Simulation summary

optB88-vdW gives the neutral Ta_Hf defect (site 1 of 2) in Hf3TaSe8 (P-3m1) (calculated in a cell of 36 atoms) a near-Fermi-level density of states (DOS, window half-width ≈ 0.4 eV) of 0.323 states/eV per atom.